Crystal; Symmetry; Functional; ε_∞ (r2SCAN)
AgZn2InSe4; I-42m; r²SCAN; 7.30
Ba3SnSi2O9; C2/c; r²SCAN; 2.88
Cd2SiS4; I-42m; r²SCAN; 4.91
Rb2S5; C2; r²SCAN; 3.58